[HSE06] O vacancy plus H close to the interface between monoclinic-phase HfO2(001) and amorphous SiO2, within monoclinic HfO2, 1.5 Å away from interface no. 1 (remark: one site in one model; the passivant doesn't stay bonded at the defect; the defect moves or rebonds away from this site; its depth differs with its charge; this method missed its lab check): (+3/+1) charge transition level above the VBM of monoclinic HfO2 = 3.13 eV